Calculations on a free-standing (011) slab of polar orthorhombic (Pca21) ZrO2 with 12 cation layers (bulk P ∥ c, clean slab, +/− faces set by P as cut) with r2SCAN+rVV10 (remark: not checked against measurements; the film left that phase as it relaxed, and what it became depends on the search) yield a d_7,8 (cation layers numbered from the P+ surface) of 1.371 Å, a d_8,9 (cation layers numbered from the P+ surface) of 2.346 Å, a d_9,10 (cation layers numbered from the P+ surface) of 1.310 Å, a d_10,11 (cation layers numbered from the P+ surface) of 2.493 Å and a d_11,12 (cation layers numbered from the P+ surface) of 1.139 Å.

With r2SCAN+rVV10, we obtain for a free-standing (001) slab of polar orthorhombic (Pca21) Hf0.5Zr0.5O2 with 12 cation layers (polar axis: c, ordering: alternate Hf/Zr planes, supercell: 1×2, O²⁻ transferred from negative to positive face: 1 per 53 Å²) (remark: not checked against measurements) a d_7,8 (cation layers numbered from the P+ surface) of 2.528 Å, a d_8,9 (cation layers numbered from the P+ surface) of 2.527 Å, a d_9,10 (cation layers numbered from the P+ surface) of 2.530 Å, a d_10,11 (cation layers numbered from the P+ surface) of 2.543 Å and a d_11,12 (cation layers numbered from the P+ surface) of 2.715 Å.

Calculations on a free-standing (011) slab of polar orthorhombic (Pca21) HfO2 with 8 cation layers (spontaneous polarization along c, (1×2) supercell, 1 O²⁻/74 Å² shifted from the − face to the + face) with r2SCAN+rVV10 (remark: not checked against measurements) yield a d_7,8 (cation layers numbered from the P+ surface) of 1.602 Å.